* a shorted capacitor of polar (Pca21) HfO2 (001) between Mo(110) electrodes, 8 cation planes thick, bcc Mo strained to fit the film, abrupt single-domain model, polarization counted from cubic fluorite, with 1 O removed for each outermost cation at its top interface, polarized away from the top interface: RPBE on r2SCAN+rVV10 geometries (remark: not checked against measurements) n-type Schottky barrier shift at the top interface with respect to the stoichiometric case -0.26 eV
* wurtzite AlN(0001) capacitor with short-circuited Pt(111) electrodes, 8 cation planes thick, fcc Pt strained to fit the film, single domain, with 1/3 F added for each outermost cation at its top interface, polarized away from the top interface: PBEsol on r2SCAN+rVV10 geometries (remark: not checked against measurements; an interface reacted; an electrode reconstructed in the reference capacitor) n-type Schottky barrier shift at the top interface with respect to the stoichiometric case -0.39 eV